Calculated properties

Compound; Space group; System; Theory; Remark; Effective mass of electrons [mₑ]
C16H6Cl2N4; P21/c; at 1 GPa; HSE06+D3(BJ); doubtful: the cell may not be fully relaxed; 2.08
Cs2TaOBr5; I4mm; -; rSCAN; -; 1.43